Task: estimate the DFT (r2SCAN) result for RbPbI2Br (Pmmm) (at 1.5 GPa, started as P21/m).
Answer: enthalpy relative to the Pmmm phase -0.050 meV/atom